Simulation summary

Q: What does WC give for wurtzite BP in P63mc (+2.25% biaxial strain in the (11-20) plane)?
A: The energy relative to the unstrained cell is 15.93 meV/atom and the mean in-plane stress, positive in tension is 9.188 GPa.

Q: What does r²SCAN+D3(BJ)-ATM give for FrRb2TaO4 in I-42m ((001) in-plane biaxial strain of -1%)?
A: The energy relative to the unstrained cell is 0.699 meV/atom and the mean in-plane stress, positive in tension is -0.459 GPa.